First-principles data

When the neutral F vacancy (VF) in isokite (CaFMgO$_4$P) (32-atom cell) is calculated with r2SCAN, the total spin magnetic moment of the cell is 1 μ_B and the maximum site-projected spin moment is 0.055 μ_B.